Compound & System & Theory & Remark & Work function of the unfunctionalized surface [eV] \\
\hline
clean (110) facet of NiAl & ordered monolayer of the carboxylic acid C9H18O2 (R-COOH → RCOO* + ½ H2, R = octyl), 4.33 molecules per nm², 1 per cell & optB88-vdW on rev-vdW-DF2 geometries & not checked against measurements; noisy by about 0.05 eV & 4.91 \\
clean Ir(111) single-crystal surface & ordered monolayer of the amine C10H6F17N (R-NH2 → RNH2*, R = 1H,1H,2H,2H-perfluorodecyl), 2.24 molecules per nm², 1 per cell & rev-vdW-DF2 & not checked against measurements & 5.79 \\